Computed values

Be11Al2Si11P24 in C2, monoclinic by LAK -> total magnetic moment per atom 0.00 μB per atom